Simulation summary

At the r²SCAN+rVV10//rev-vdW-DF2 level, the surface reaction Hf(NH<sub>3</sub>)Cl<sub>3</sub>_ads → Hf(NH<sub>2</sub>)Cl<sub>3</sub>_ads + H_ads on HfN(100), Hf/N termination (remark: this method puts whole depositions too far uphill) shows a ΔE<sub>rxn</sub> (species adsorbed separately) of -1.96 eV.

At the rev-vdW-DF2 with HSE06 band edges level, a Sb atom occupying a Zn lattice site in cubic ordered Mg<sub>0.125</sub>Zn<sub>0.875</sub>Se (F-43m, cubic) (an ordered alloy, on the 4b site with 4 Se neighbours at a mean 2.47 Å, with the pure elements as reservoirs) (remark: not checked against measurements) shows an energy of defect formation with the Fermi level at the gap centre of 2.35 eV and a ground-state defect charge for E<sub>F</sub> − E<sub>V</sub> = E<sub>g</sub>/2 of 1 e.

According to r²SCAN on HSE06 geometries, a W atom occupying a Si lattice site in 3C-SiC (3C polytype, charge 0, spin 1, about Td symmetry, nucleus: C with 4 Si at 1.88 to 1.89 Å, 4.78 Å from the atom with the most spin, mean of 12 alike) (remark: in a test radical the isotropic part was over 25% off the all-electron value) has an isotropic ¹³C hyperfine coupling constant of 3.18 MHz and an axial component b of the carbon-13 hyperfine tensor (A∥ = a + 2b) of 0.30 MHz.

At the r²SCAN+rVV10 level, the band of the Hf-O stretch of O bonded to Hf and Mo (mixed with the skeletal bend at Mo bonded to Cl, N and four O; the lower in wavenumber of 2 such; one mode per cell) at the reacting site after the step N-H* + MoO2Cl2 → N-MoO2Cl* + HCl on aminated monoclinic HfO<sub>2</sub>(001) with surface densities of 3.8 bridging NH<sub>2</sub>/nm² and 3.8 bridging OH/nm² (1.1 nm² cell) (remark: not checked against measurements; the product may have lower forms; less sure, as it couples to atoms that were held) shows an integrated IR absorption intensity per cell, polarised along the surface normal of 2.0 km/mol.

At the r²SCAN+rVV10 level, substitutionally doped 2H-MoSe<sub>2</sub> (P63/mmc, F on Se, site fraction 6.25%, N_F = 2.0×10²¹ cm⁻³) (bulk layered crystal, periodic array of neutral dopants, at the undoped r2SCAN+rVV10 lattice, site symmetry m) (remark: not checked against measurements; another form is close in energy, and other methods may prefer it) shows a mean lattice strain Δa/a on cell relaxation of -0.358 %, a stress-free strain along c of -0.204 %, an in-plane lattice strain (⊥ c) on relaxing the cell of -0.435 %, a Δa/a per unit doping concentration of -1.78 Å³ and a computed shift in band-gap energy when only the dopants' lattice strain is included of -0.003 eV.

At the rev-vdW-DF2 level, a layer of atomic H on the Ru(10-10) surface (14.4 H atoms/nm²) (remark: this method missed its lab check on pure metals) shows a mean adsorption energy per H atom relative to gaseous ½ H<sub>2</sub>, negative if exothermic of -0.53 eV.

At the harmonic transition-state theory on RPBE//rev-vdW-DF2 level, the reaction Ir(CH2CHCH2)3* + O* → Ir(CH2CHCH2)2(CH2CCH2)* + OH* on Ir(111) precovered with 7.4 O per nm² (1.61 nm² cell) (remark: the barrier may be too low, as DFT didn't follow the whole path; may be too fast, as any rise to the separated fragments isn't counted) shows a 200 °C forward rate constant per site at unit coverages, log10(k/s⁻¹) of 2.7, a 300 °C forward rate constant per site at unit coverages, log10(k/s⁻¹) of 4.4 and a 400 °C forward rate constant per site at unit coverages, log10(k/s⁻¹) of 5.6.

According to rev-vdW-DF2, substitutional Rh at the Co site 3.8 Å below the Co/Si-terminated CoSi<sub>2</sub>(110) surface (remark: this method missed its lab check on pure metals) has a ΔE for host + Rh(s) → host with Rh replacing one Co + Co(s, ferromagnetic) of 0.05 eV.

At the r²SCAN+rVV10 level, the etch step *AlCl + Cl2(g) → *AlCl-Cl + Cl (on 1 Al), where Cl is shared with Al (Cl2 splitting its Cl-Cl bond; once the site has reacted with 1 Cl2) on bare AlN(10-10) (0.93 nm² cell) (remark: the saddle covers only a later part of the step; so low a frequency is only rough) shows a transition-state imaginary frequency ν‡ (lower limit) of 63 cm-1.

According to LAK with a full core hole on r²SCAN geometries, an O atom (neighbours Ga at 1.87 Å (which has 4 O), Zn at 1.97 Å (4 O), In at 2.13 Å (5 O)) in amorphous InGaZnO_x (In/Ga/Zn molar ratio 3/1/2) (defect-free, quenched sample 5, 1 eV broadening, energy scale calibrated to ZnO's measured peak) (remark: such values missed their lab check; a learned potential made the glass) has a rising-edge energy at 0.25 Mb in the O K-edge absorption spectrum of 531.98 eV, an O K-edge XAS centroid (528–548 eV) of 538.50 eV, an oxygen K-edge absorption peak energy (1st of 4 peaks) of 534.3 eV, an energy of the 2nd of 4 maxima in the oxygen K-edge X-ray absorption spectrum of 536.0 eV, an O K-edge photoabsorption peak location (no. 3 of 4) of 539.0 eV and an O K-edge NEXAFS peak position (4th of 4) of 546.1 eV.

At the HSE06 on r²SCAN geometries level, an In atom (bonded to 6 O; to 5 O without the defect; 2.70 Å from the defect) at interstitial H (charge -1; as a hydroxyl; nearest metals In at 2.6 Å, Zn at 2.7 Å, In at 2.7 Å, Zn at 2.9 Å and Zn at 2.9 Å) in amorphous In-Zn oxide (In:Zn = 1:3) (remark: such values missed their lab check, which had only other elements; a learned potential made the glass; it may ionize in a larger cell; metals trap two of the electrons, and in HSE06 such forms are almost never as stable as charge +1; includes a lasting rearrangement of the glass; the sign means little, as η is near 1) shows a ¹¹⁵In quadrupolar coupling constant C_Q of -189 MHz.

According to r²SCAN on HSE06 geometries, the N-vacancy pair (N<sub>O</sub>–V<sub>In</sub>) in monoclinic ZnGaInO<sub>4</sub> (P2/m, monoclinic) (Ga and Zn ordered in rows, charge -1, spin 1/2, on the In site with 6 O at a mean 2.19 Å and the O site with 1 Ga and 3 In at a mean 2.15 Å, about C1 symmetry, nucleus: O with 1 N at 1.35 Å, 1 Zn at 2.10 Å and 1 In at 2.31 Å, part of the defect, 1.35 Å from the atom with the most spin) (remark: this charge is never the stable one; in a test radical the isotropic part was over 25% off the all-electron value) has an isotropic hyperfine parameter a for ¹⁷O of -47.0 MHz and an anisotropic ¹⁷O hyperfine coupling constant b (A∥ = a + 2b) of -44.5 MHz.

According to DD-PBE0 on HSE06 geometries, the Cu-Li pair (Cu<sub>Zn</sub>–Li<sub>Zn</sub>) in wurtzite ZnO (charge -1, spin 1/2, about Cs symmetry, nucleus: Zn with 4 O at 1.97 to 1.98 Å, 3.25 Å from the atom with the most spin, mean of 2 alike) (remark: the isotropic part lacks core polarization) has an isotropic part of the zinc-67 hyperfine coupling of 0.98 MHz and a ⁶⁷Zn anisotropic hyperfine constant b (A∥ = a + 2b) of 0.33 MHz.

At the HSE06-D3(BJ) on r²SCAN+rVV10 geometries level, one C atom on free-standing monolayer h-BN with a four-atom hole (one B and its three neighbours) (at the transition state for passing through) (remark: bonds of the sheet break open; the top is no saddle, but the path's highest minimum) shows a total spin magnetic moment of 2 Bohr magnetons and a computed occupied–unoccupied gap at the Brillouin-zone centre (68-atom periodic sheet) of 2.86 eV.

According to HISS, an O vacancy near the interface of HfO<sub>2</sub>/SiO<sub>2</sub> on the Si(001) substrate (0.8 Å into the amorphous SiO2 from interface 3, the second interface of SiO2 with HfO2, at a site bonded to 2 Hf + 1 Si) (remark: one site in one model; the defect moves or rebonds away from this site; not converged with the cell's size; the same calculation in HSE06 missed its lab check) has a +2/0 CTL with respect to the VBM of Si of 0.03 eV.

According to DFT-HSE06, the Be-vacancy pair (Be<sub>Al</sub>–V<sub>Al</sub>) in θ-Al<sub>2</sub>O<sub>3</sub> (C2/m, monoclinic) (in the lowest form on its migration path) (remark: the pair may not be bound; a rival form or path lies close; not checked against measurements) has a lowest principal elastic dipole moment at charge -4 and E<sub>F</sub> = E<sub>v</sub> (positive sign: defect expands the lattice) of -20.2 eV, an intermediate principal value of the elastic dipole tensor (positive = expansive) for charge state -4, Fermi level at the VBM of -1.6 eV and a maximum eigenvalue of the elastic dipole tensor P<sub>ij</sub> for q = -4 and E<sub>F</sub> = E<sub>VBM</sub> (positive = expansive) of 9.3 eV.

At the LAK on r²SCAN geometries level, an O atom (bonded to 3 In; 2.65 Å from the defect) at an O vacancy with one H 2.3 Å away (charge -1; as H on metal; the missing O was bonded to 1 In and 2 Zn; the metals nearest to the vacant site are Zn at 1.5 Å, Zn at 1.6 Å, In at 1.8 Å, In at 3.0 Å and In at 3.7 Å) in amorphous In-Zn oxide (In:Zn = 5:1) (remark: such values missed their lab check; a learned potential made the glass; it may ionize in a larger cell; metals trap two of the electrons, and in HSE06 such forms are almost never as stable as charge +1) shows an electric quadrupole coupling constant C_Q of the O-17 nucleus of 2.89 MHz.

According to rev-vdW-DF2, Ti(CH3C(CH3)O) adsorbed on Si/Ti-terminated C54-TiSi2(131) (axes a < b < c) has a C–O bond length in the adsorbate of 1.42 Å.

At the LAK on r²SCAN geometries level, GaN (P63mc) at a doping level of 1.2×10²¹ cm⁻³ (2.78% substitution of Ga by Sc) (periodic array of neutral dopants, at the undoped r2SCAN lattice, no spin-orbit coupling) (remark: not checked against measurements) shows a valence-band shift ΔE<sub>v</sub> relative to the undoped crystal, aligned at the host cores of -0.050 eV, a spectral weight P<sub>Km</sub>(k) of the valence band edge state of 97 %, a percentage contribution of scandium to the valence band maximum (VBM) of 0.8 %, a CBM energy of the doped crystal relative to the pristine CBM, after alignment at the host cores of 0.057 eV, a spectral weight P<sub>Km</sub>(k) of the conduction band edge state of 98 % and a Sc character of the CBM of 0.4 %.

At the r²SCAN+rVV10//rev-vdW-DF2 level, the splitting of surface-bound WOCl<sub>4</sub> into adsorbed WOCl<sub>3</sub> and one chlorine adatom on the silicon-terminated (112) face of tetragonal WSi<sub>2</sub> precovered with 12.1 oxygen atoms per square nanometer (1.24 nm² cell) (remark: the same calculation in rev-vdW-DF2 missed its lab check on clean surfaces' barriers; the surface itself rearranges; it may split as it lands; the barrier may be far too high, as the path may not begin at the reactant's lowest pose; the layer rearranges into a higher form than its reference, and a lower one may exist; may include a further rebuilding of the surface; a lower path, on which other bonds change too, may exist) shows a barrier height from the adsorbed reactant to the transition state of 1.31 eV.

At the DFT-PBEsol level, cubic AlAs (F-43m, cubic) (in compression along [100], other stresses relaxed) shows a true compressive stress at 24% compression of 6.80 GPa.

According to RPBE-D3//r²SCAN+rVV10, WF<sub>6</sub> on the pristine SrO-terminated (001) surface of tetragonal SrTiO<sub>3</sub> (coverage 0.83 per nm², intact) (remark: not checked against measurements; the real surface's reconstruction is left out) has an E<sub>ad</sub> (negative values indicate attraction to the surface) of -3.79 eV.

At the DFT-HSE06 level, Co in an interstitial position in diamond-cubic Ge (Fd-3m, cubic) (charge +1, 2 unpaired electrons) shows an isotropic on-site force constant of Co of 3.4 eV/Å².

At the DFT-HSE06 level, a Ni atom occupying an Y lattice site in cubic Y<sub>2</sub>O<sub>3</sub> (Ia-3, cubic) (charge -1, spin 1, on the Y site with 6 O at a mean 2.28 Å, about S6 symmetry) shows a total spin population on the Ni atoms of 1.77 electrons, a total spin population on the O atoms of 0.21 electrons and a total spin population on the Y atoms of 0.01 electrons.

At the r²SCAN-D4//ωB97X-D3(BJ) level, the gas-phase dissociation SePh2 → SePh + Ph (remark: not checked against measurements) shows a D_0 of 2.85 eV.

At the rev-vdW-DF2 level, Al(N(CH<sub>3</sub>)<sub>2</sub>)F* → Al(N(CH<sub>3</sub>)<sub>2</sub>)* + F* on Al-terminated NiAl(100) (remark: this method missed its lab check) shows a barrier height from the adsorbed reactant to the transition state of 0.55 eV.

At the DFT-r2SCAN level, the C-vacancy pair (C<sub>Si</sub>–V<sub>Ge</sub>) in zinc-blende Si<sub>0.5</sub>Ge<sub>0.5</sub> (an ordered alloy, net spin 0 μB at charge 0 and 1 μB at charge -1) (remark: the same atoms are lower as another defect; the spin is unsure; may be a broken-symmetry spin state; this method missed its lab check) shows a charge-state transition level (0/-) referenced to the VBM of 0.25 eV and a charge-state transition level (0/-) under the CBM of 0.52 eV.

According to harmonic transition-state theory on r²SCAN+rVV10//rev-vdW-DF2, Co(CO)<sub>3</sub>(NO)* → Co(CO)<sub>2</sub>(NO)* + CO* on the (110) face of CoAl, Al/Co-terminated, with 4.4 H nm⁻² preadsorbed (0.91 nm² cell) (remark: the same calculation in rev-vdW-DF2 missed its lab check on clean surfaces' barriers; the slab's lower magnetic state isn't used; may be too fast, as any rise to the separated fragments isn't counted) has a log10 of the forward rate coefficient in s⁻¹ at 200 °C of 8.7, a log10 of the forward rate coefficient in s⁻¹ at 300 °C of 9.4, a log10 of the forward rate coefficient in s⁻¹ at 400 °C of 9.8 and a log10 of the reactive sticking coefficient at 300 °C, neglecting site blocking by the layer of 0.0.

According to DFT-HSE06, the Zn-vacancy pair (Zn<sub>Ga</sub>–V<sub>As</sub>) in zinc-blende GaAs (charge +1, spin 1/2, about Cs symmetry, nucleus: Zn with 3 As at 2.39 Å, part of the defect, 4.26 Å from the atom with the most spin) (remark: this charge is never the stable one; the isotropic part lacks core polarization) has a zinc-67 hyperfine interaction along the principal axis of weakest coupling of 0.08 MHz, a zinc-67 hyperfine interaction along the principal axis of intermediate coupling strength of 0.19 MHz and a ⁶⁷Zn principal hyperfine coupling constant (largest in magnitude) of 2.96 MHz.

According to LAK on r²SCAN geometries, an O atom (bonded to 2 In and 1 Ga; 2.87 Å from the defect) at an O vacancy holding one H (charge +1; as H on metal; the missing O was bonded to 4 In; nearest metals In at 2.2 Å, In at 2.4 Å, In at 2.6 Å, In at 2.7 Å and Ga at 2.9 Å) in indium gallium oxide (amorphous, 3 In per 1 Ga) (remark: such values missed their lab check; a learned potential made the glass) has an electric quadrupole coupling constant C_Q of the O-17 nucleus of 5.42 MHz.

At the PBEsol on HSE06 geometries level, a Mn atom occupying a Ti lattice site in anatase TiO<sub>2</sub> (I4<sub>1</sub>/amd, tetragonal) (charge +1, spin 2, about Cs symmetry, nucleus: O with 1 Mn at 1.88 Å and 2 Ti at 1.95 to 2.02 Å, 1.88 Å from the atom with the most spin, mean of 2 alike) (remark: a lower, rearranged state exists; a state with opposed spins is lower; the ground state is unsure; not a gapped ground state in this method) shows an isotropic hyperfine parameter a for ¹⁷O of -2.13 MHz, an anisotropic ¹⁷O hyperfine coupling constant b (A∥ = a + 2b) of -4.64 MHz, an eQV_zz/h at the ¹⁷O nucleus of -2.76 MHz and an integrated spin magnetization in the atom's Voronoi volume of 0.138 electrons.

According to PBEsol on r²SCAN geometries, Ni dissolved interstitially in a-Si:H with 10% H (charge -1, Fermi level at mid-gap, mean over cells' lowest sites) (remark: not checked against measurements; a learned potential made the glass; charge or spin leaves the guest in some cells; the glass settled further in some cells) has an insertion energy relative to bulk Ni of -0.26 eV and an E<sub>sol</sub> vs. isolated Ni atom of -5.72 eV.